Simulation summary

When antisite Si on the C sublattice complexed with a B dopant on a C site in 4H-silicon carbide (4H polytype, charge 0, spin 1/2, on the quasi-cubic site of C and the quasi-cubic site of C, about C1 symmetry, nucleus: Si with 3 C at 1.87 to 1.88 Å and 1 Si at 2.20 Å, 4.91 Å from the atom with the most spin) is calculated with r²SCAN on HSE06 geometries (remark: the isotropic part lacks core polarization), the ²⁹Si isotropic hyperfine coupling constant is -34.6 MHz and the b(²⁹Si) (A∥ = a + 2b) is -8.91 MHz.